Calculated properties

r2SCAN+rVV10 with HSE06 band edges gives WSeS/PtSeTe bilayer (remark: this method failed a lab check: barrier for holes) a VBO (bottom layer relative to the top layer) of 0.984 eV. r2SCAN+rVV10 with HSE06 band edges predicts that SnO/In2Se3-tet bilayer (remark: this method failed a lab check: barrier for holes) has a VBO (bottom layer relative to the top layer) of 0.642 eV. r2SCAN+rVV10 with HSE06 band edges gives YOI/MoTe₂ bilayer (remark: this method failed a lab check: barrier for holes) a VBO (bottom layer relative to the top layer) of 1.83 eV. r2SCAN+rVV10 with HSE06 band edges gives MoSe₂/WSeTe bilayer (remark: this method failed a lab check: barrier for holes) a VBO (bottom layer relative to the top layer) of 0.872 eV. r2SCAN+rVV10 with HSE06 band edges gives CdBr₂/WSi₂N₄ bilayer (remark: this method failed a lab check: barrier for holes) a VBO (bottom layer relative to the top layer) of 2.25 eV. r2SCAN+rVV10 with HSE06 band edges gives HfS₂/HfNI bilayer (remark: this method failed a lab check: barrier for holes) a VBO (bottom layer relative to the top layer) of 1.65 eV. r2SCAN+rVV10 with HSE06 band edges predicts that WSe₂/WSSe bilayer (remark: this method failed a lab check: barrier for holes) has a VBO (bottom layer relative to the top layer) of 0.0115 eV. r2SCAN+rVV10 with HSE06 band edges gives WTeSe/ZrNBr bilayer (remark: this method failed a lab check: barrier for holes) a VBO (bottom layer relative to the top layer) of -1.63 eV. r2SCAN+rVV10 with HSE06 band edges predicts that WSSe/MoS₂ bilayer (remark: this method failed a lab check: barrier for holes) has a VBO (bottom layer relative to the top layer) of -0.980 eV. r2SCAN+rVV10 with HSE06 band edges predicts that HfS₃/InSe bilayer (remark: this method failed a lab check: barrier for holes) has a VBO (bottom layer relative to the top layer) of 0.0866 eV. r2SCAN+rVV10 with HSE06 band edges predicts that ZrNI/In2Se3-tet bilayer (remark: this method failed a lab check: barrier for holes) has a VBO (bottom layer relative to the top layer) of -0.0932 eV. r2SCAN+rVV10 with HSE06 band edges predicts that LaOI/PdSe₂ bilayer (remark: this method failed a lab check: barrier for holes) has a VBO (bottom layer relative to the top layer) of 1.06 eV. r2SCAN+rVV10 with HSE06 band edges predicts that phosphorene/Mo₀.₅W₀.₅S₂ bilayer (remark: this method failed a lab check: barrier for holes) has a VBO (bottom layer relative to the top layer) of -0.652 eV. r2SCAN+rVV10 with HSE06 band edges predicts that In2Se3-tet/PtTeSe bilayer (remark: this method failed a lab check: barrier for holes) has a VBO (bottom layer relative to the top layer) of -0.0780 eV. r2SCAN+rVV10 with HSE06 band edges gives BiOCl/PdS₂ bilayer (remark: this method failed a lab check: barrier for holes) a VBO (bottom layer relative to the top layer) of 2.00 eV. r2SCAN+rVV10 with HSE06 band edges gives WS₂/Mo₀.₅W₀.₅Se₂ bilayer (remark: this method failed a lab check: barrier for holes) a VBO (bottom layer relative to the top layer) of 0.400 eV. r2SCAN+rVV10 with HSE06 band edges predicts that Ca(OH)₂/MoS₂ bilayer (remark: this method failed a lab check: barrier for holes) has a VBO (bottom layer relative to the top layer) of -0.0810 eV. r2SCAN+rVV10 with HSE06 band edges predicts that BiOBr/MoS₂ bilayer (remark: this method failed a lab check: barrier for holes) has a VBO (bottom layer relative to the top layer) of 1.69 eV. r2SCAN+rVV10 with HSE06 band edges gives CdI2 on HfS3 (remark: this method failed a lab check: barrier for holes) a VBO (bottom layer relative to the top layer) of 0.0883 eV. r2SCAN+rVV10 with HSE06 band edges gives SnO/HgI₂ bilayer (remark: this method failed a lab check: barrier for holes) a VBO (bottom layer relative to the top layer) of -0.282 eV. r2SCAN+rVV10 with HSE06 band edges predicts that InOBr/CdPSe₃ bilayer (remark: this method failed a lab check: barrier for holes) has a VBO (bottom layer relative to the top layer) of 1.74 eV. r2SCAN+rVV10 with HSE06 band edges predicts that MgCl₂/HfSSe bilayer (remark: this method failed a lab check: barrier for holes) has a VBO (bottom layer relative to the top layer) of 2.98 eV. r2SCAN+rVV10 with HSE06 band edges gives PtTeS on ZrSeS (remark: this method failed a lab check: barrier for holes) a VBO (bottom layer relative to the top layer) of 0.224 eV. r2SCAN+rVV10 with HSE06 band edges predicts that MoSeTe on GaS (remark: this method failed a lab check: barrier for holes) has a VBO (bottom layer relative to the top layer) of -1.82 eV. r2SCAN+rVV10 with HSE06 band edges gives ScOBr/InSe bilayer (remark: this method failed a lab check: barrier for holes) a VBO (bottom layer relative to the top layer) of 1.64 eV. r2SCAN+rVV10 with HSE06 band edges gives CdI₂/WSe₂ bilayer (remark: this method failed a lab check: barrier for holes) a VBO (bottom layer relative to the top layer) of 1.43 eV. r2SCAN+rVV10 with HSE06 band edges gives GaSe on PtTe2 (remark: this method failed a lab check: barrier for holes) a VBO (bottom layer relative to the top layer) of 1.80 eV. r2SCAN+rVV10 with HSE06 band edges gives WSSe/MgAl₂Se₄ bilayer (remark: this method failed a lab check: barrier for holes) a VBO (bottom layer relative to the top layer) of -0.163 eV. r2SCAN+rVV10 with HSE06 band edges gives ZrSeS on GaSe (remark: this method failed a lab check: barrier for holes) a VBO (bottom layer relative to the top layer) of -0.130 eV. r2SCAN+rVV10 with HSE06 band edges gives MoS₂/SnSe₂ bilayer (remark: this method failed a lab check: barrier for holes) a VBO (bottom layer relative to the top layer) of -0.272 eV. r2SCAN+rVV10 with HSE06 band edges gives Mo₀.₂₅W₀.₇₅Te₂/MoS₂ bilayer (remark: this method failed a lab check: barrier for holes) a VBO (bottom layer relative to the top layer) of -1.35 eV. r2SCAN+rVV10 with HSE06 band edges predicts that PtSSe on GaSe (remark: this method failed a lab check: barrier for holes) has a VBO (bottom layer relative to the top layer) of -0.362 eV.